r2SCAN+U run on FeReF6 (space group P-1) finished: theoretical density = 5.55 g/cm³